Calculated properties

1. Sc interstitial in hydrogenated amorphous silicon carbonitride (a-SiCN:H, 39 at.% H), charge state q = +2, lowest-energy site per supercell, averaged over supercells: DFT-r2SCAN (remark: this method missed its lab check; the glass is a bond-switching model) separation of the scandium atom from its closest neighbor 2.08 Å